First-principles data

Formula & Space group & System & Functional & Result \\
\hline
PbNiF$_{6}$(10$\bar{1}$1) surface & No. 148 & top layer half a plane of Ni, then F & r2SCAN+U & sphere-integrated magnetic moment of the topmost nickel atoms 1.70 μB \\
Y$_{2}$MgMnO$_{6}$(31$\bar{1}$) surface & No. 12 & top layer 2 O, then O & r2SCAN+U & sphere-integrated magnetic moment of the topmost manganese atoms 2.47 μB \\
TiMnAl$_{2}$(102) surface & No. 123 & top layer TiMnAl$_{2}$, then TiMnAl$_{2}$ & r2SCAN & sphere-integrated magnetic moment of the topmost manganese atoms 3.80 μB \\
La$_{2}$Fe$_{2}$I(10$\bar{1}$3) surface & No. 194 & top layer LaFe, then LaFe and I & r2SCAN+rVV10 & sphere-integrated magnetic moment of the topmost iron atoms 2.69 μB \\
BaRuO$_{4}$F(001) surface & No. 2 & top layer 2 O, then Ru & r2SCAN & sphere-integrated magnetic moment of the topmost ruthenium atoms 0.33 μB \\
TiNbFe$_{4}$(100) surface & No. 216 & top layer half a plane of Ti, then 2 Fe & r2SCAN & sphere-integrated magnetic moment of the topmost titanium atoms 1.22 μB; sphere-integrated magnetic moment of the topmost iron atoms 2.85 μB; sphere-integrated magnetic moment of the topmost niobium atoms 0.81 μB \\
Nb$_{6}$MoMn(100) surface & No. 139 & top layer Nb$_{6}$MoMn, then Nb$_{6}$MoMn & r2SCAN & sphere-integrated magnetic moment of the topmost manganese atoms 3.63 μB \\
Ni2Co3O8 & C2/m & (100) surface, ending in Ni over 2 O & r2SCAN & sphere-integrated magnetic moment of the topmost nickel atoms 1.24 μB; sphere-integrated magnetic moment of the topmost oxygen atoms 0.05 μB; sphere-integrated magnetic moment of the topmost cobalt atoms 0.51 μB \\
Sc$_{2}$V$_{2}$O$_{7}$(100) surface & No. 2 & top layer O, then O and Sc & r2SCAN+U & sphere-integrated magnetic moment of the topmost vanadium atoms 0.22 μB \\
U$_{2}$SbN$_{2}$(101) surface & No. 139 & top layer half a plane of Sb, then N & r2SCAN & sphere-integrated magnetic moment of the topmost uranium atoms 1.32 μB \\
GaIrO$_{4}$(110) surface & No. 109 & top layer 2 O, then GaIr & r2SCAN & sphere-integrated magnetic moment of the topmost iridium atoms 0.60 μB \\
Ba$_{2}$VO(PO$_{4}$)$_{2}$(100) surface & No. 15 & top layer O, then O and Ba & r2SCAN+U & sphere-integrated magnetic moment of the topmost vanadium atoms 0.72 μB \\
PdS$_{2}$O$_{7}$(100) surface & No. 14 & top layer Pd, then half a plane of O and O & r2SCAN & sphere-integrated magnetic moment of the topmost palladium atoms 0.00 μB \\
Mg$_{2}$Mn(PO$_{4}$)$_{2}$(011) surface & No. 14 & top layer O, then Mg, O, P and O & r2SCAN+U & sphere-integrated magnetic moment of the topmost manganese atoms 4.18 μB \\
Ti$_{2}$VO$_{5}$(100) surface & No. 15 & top layer half a plane of VO, then O & r2SCAN+U & sphere-integrated magnetic moment of the topmost vanadium atoms 2.03 μB \\
BaV$_{4}$O$_{9}$(10$\bar{1}$) surface & No. 13 & top layer O, then O & r2SCAN+U & sphere-integrated magnetic moment of the topmost vanadium atoms 0.69 μB \\